According to SevenNet-0 (machine-learned potential), Ca₂NbO₄ (I4/mmm) (remark: without LO-TO splitting) has a highest-frequency Γ mode without LO–TO splitting of 627 cm^-1.
According to LDA, Ru₂CuNiAl₄ (P4mm) has a D(E) averaged from about 0.2 eV below to about 0.2 eV above E_F of 0.522 states/eV per atom.
At the PBEsol+DMFT level, CoV (Pm3̄m) (+1% [110] uniaxial strain) shows a calculated band gap of 0.0 eV.
At the MACE-MPA-0 (machine-learned potential) level, CdWN2 (P63/mmc) (remark: doubtful: it relaxed to a cell whose proportions differ from the given one's by over 8%) shows a lowest ω_opt(Γ) (< 0 if imaginary) of -49.89 cm^-1.
At the r²SCAN+rVV10 level, Au₅Al₃ (Cmmm) (remark: doubtful: it includes the strain energy of another functional's geometry) shows a formation energy per atom of -0.2 eV/atom.
At the EAM (force field) level, Ag₈Ni (I4/mmm) shows a lowest ω_opt(Γ) (< 0 if imaginary) of 85.41 cm^-1.
At the HISS level, BaFeCoP₂ (F222) (remark: doubtful: it includes the strain energy of another functional's geometry) shows a ΔE vs. I4̄m2 order of 2.634 meV/atom.
At the GGA-PBEsol level, In₃GaP₃Sb (Cm) shows a Voigt–Reuss–Hill shear modulus of 29.95 GPa, an E_VRH of 77.15 GPa, a Poisson's ratio (Voigt–Reuss–Hill average) of 0.288, an empirical Vickers hardness estimate of 4.523 GPa, a polycrystalline P-wave velocity of 4.478 km/s and a transverse elastic wave velocity in the polycrystal of 2.444 km/s.